Simulation summary

Crystal  Symmetry  System  Method  Remark  Result  lab value
CoRu2Al3  P-3m1  -  PET-OMat-S (machine-learned potential)  -  RuAl–CoAl mixing energy (Pm-3m endmembers as reference) -7.734 meV/atom  -
AlCu4(10-11) surface  R-3m  9.0-Å-thick slab  LDA  -  calculated band gap 0.0 eV  -
Ta3Ga2(100) surface  P4/mbm  10.2-Å-thick slab  PBEsol  -  surface energy per unit area 3.0 J m-2  -
Al2Ga3P2As3  Imm2  -  HSE06  -  calculated largest energy gap near the Fermi level 2.143 eV; calculated HOMO-LUMO gap 2.143 eV  -
beta-Ge3N4  P63/m  Al substituting for Ge, 8.33% Al  PBE+D3(BJ)  doubtful: the moment doesn't fit the electron count, so bands are partly filled on this k-mesh  total spin magnetic moment of the cell 0.548 Bohr magnetons; largest single-site spin moment (m_max) 0.163 Bohr magnetons  -
VNbTaN3  P3m1  S_N center (next to 3 Ta and 3 V), 1/12 substitution  LDA  -  substitution energy 2.3 eV  -
Al2AsSb  P-4m2  Sn substituting for As, 1 in 8  PBEsol  doubtful  substitution energy 1.6 eV  -
Al2YLaO6  R32  v_Y× center, 40 atoms per supercell  r²SCAN  -  total spin magnetic moment of the cell 3 Bohr magnetons; largest single-site spin moment (m_max) 0.378 Bohr magnetons  -
ZnCo2S4  I41/amd  -  HSE06  -  calculated largest energy gap near the Fermi level 1.684 eV; calculated HOMO-LUMO gap 1.684 eV  -
InAlCoMn  Imma  -  PBE  -  atomic volume 14 A^3/atom  -
In5PAs3Sb  Cm  v_In× center (site 4 of 5), 30-atom simulation cell, with respect to the elemental phases  PBE  doubtful: it includes the strain energy of another functional's geometry  formation energy 2.4 eV  -
Pb2SnSe2Te  C2/m  Al_Sn center, 1/5 substitution  PBEsol  doubtful  substitution energy -0.1 eV  -
Cd2SeTe  P-4m2  Sb substituting for Se, 12.5% Sb  PBEsol  doubtful  total spin magnetic moment of the cell 0.252 Bohr magnetons; largest single-site spin moment (m_max) 0.038 Bohr magnetons  -
TaNbO5  Pmm2  -  PBE  -  unit cell dimension a 3.856 Å; b-axis lattice constant 13.06 Å; cell parameter along the c axis 3.952 Å  -
VTiO4  Pc  O_i× center, 36-atom simulation cell, with respect to the elemental phases  LDA  doubtful: it includes the strain energy of another functional's geometry  formation energy 1.0 eV  -
Cd3Sc  P6_3/mmc  v_Cd× center, 24-atom host supercell, Cd-rich regime  PBEsol  -  formation energy 1.3 eV  -
In3P2As  P3m1  v_In× center (site 6 of 6), 36-atom simulation cell, with respect to the elemental phases  PBE+D3  doubtful: it includes the strain energy of another functional's geometry  formation energy 3.1 eV  -
TiO2(B)  C2/m  (001) facet, 6.3-Å-thick slab  PBE  doubtful: it includes the strain energy of another functional's geometry  surface energy per unit area 0.3 J m-2  TiO2 (rutile, P42/mnm): mean surface energy 2.2 J/m² (surface enthalpy)
Li4V2MoWO8  P-1  -  TPSS  -  DOS within ~0.4 eV of E_F 0.384 states/eV per atom  -
Al5InP2As3Sb  P1  -  r²SCAN  -  ρ 3.815 g/cc; avg. NN distance r_NN 2.444 Å; unit cell dimension a 6.686 Å; b-axis lattice constant 7.028 Å; cell parameter along the c axis 7.037 Å; average nearest-neighbor distance around Al (CN = 4) 2.472 Å  -
Sn4Hf3GeN8  Pm  -  PET-OMat-S (machine-learned potential)  -  transverse elastic wave velocity in the polycrystal 2.229 km/s; Debye temperature from elastic constants 290.4 K  -
TiHfN2  C2/m  -  r²SCAN  -  DOS within ~0.2 eV of E_F 0.374 states/eV per atom  -
SnAg2BaSe4  I222  Cd_Ag center, with 25% cadmium  PBE  -  unit cell dimension a 7.210 Å; b-axis lattice constant 7.678 Å; cell parameter along the c axis 8.565 Å; ΔV/V (per-atom volumes) 0.379 %  -
TaRu3  Pm-3m  -  PBEsol  -  DOS within ~0.4 eV of E_F 1.110 states/eV per atom  -